At the PBE level, NiSi2 on Si, type A, doped to 3 × 10²⁰ cm⁻³ shows a Schottky barrier height for electrons of 0.315 eV, an interface separation work (W_sep) of 2.25 J/m^2, a penetration of E_F into the bands of the slab of 0.00 eV and a log₁₀ ρ_c (p-type) of -8.89 Ω cm².